- MnAl$_{2}$Pb (space group P6$_{3}$/mmc, hexagonal): DFT (r2SCAN) (remark: doubtful) ΔH$_{f}$ 0.25 eV per atom